Calculated properties

RaAu$_{2}$SnS$_{4}$ (Pban) was studied in r2SCAN meta-GGA, where its shear modulus equals 12 GPa and its Young's modulus equals 32 GPa.
Within r2SCAN meta-GGA, SrCrSi (P4/nmm) is found to have a formation energy of -0.28 eV per atom.
Within r2SCAN meta-GGA, LiHfNiAl (F-43m) is found to have a volume of 14.0 Å³ per atom.
The (10-10) surface plane of w-AlN was studied in r2SCAN meta-GGA, where its ionization potential equals 5.79 eV. In the lab, AlN (P63mc) shows an ionisation energy of 9.5 eV (air-exposed epitaxial film, unchanged after sputter and anneal, synchrotron ARUPS).
Within r2SCAN meta-GGA, ScZr$_{3}$B$_{8}$ (P6/mmm) is found to have a formation energy of -1.03 eV per atom.
Co$_{2}$TaTe$_{2}$ (P2/m) (ISPIN = 1) was studied in r2SCAN+rVV10, where its formation energy equals -0.23 eV per atom.
Within PET-MAD, harmonic, on a structure that the potential relaxed and DFT didn't, YScF6 (P21/m) is found to have a lowest optical phonon at Γ (negative if imaginary) by a learned potential of 39 cm⁻¹, a highest phonon at Γ without the LO shift by a learned potential of 639 cm⁻¹, a lowest phonon among the waves that double the cell (negative if imaginary) by a learned potential of 19 cm⁻¹, a most imaginary phonon (negative, or 0 if there is none) by a learned potential of 0 cm⁻¹, a top of the phonon spectrum by a learned potential of 642 cm⁻¹ and a mean phonon frequency by a learned potential of 285 cm⁻¹.
Within r2SCAN meta-GGA, RbDy$_{2}$AlO$_{5}$ (P2) (remark: 4f levels left out) is found to have a computed least direct gap of 4.41 eV.
Within r2SCAN+U, CuBe4O5 (P42/mmc) is found to have a computed least direct gap of 1.89 eV.
Within r2SCAN meta-GGA, CrNiC (Pnma) is found to have a computed band gap of 0.00 eV.
ScSbF6 (Pna21) was studied in r2SCAN+rVV10, where its net magnetic moment equals 0.00 μB per atom.
Within r2SCAN meta-GGA, Sr$_{3}$PtTe$_{4}$ (Pmn2$_{1}$) is found to have a volume of 33.8 Å³ per atom.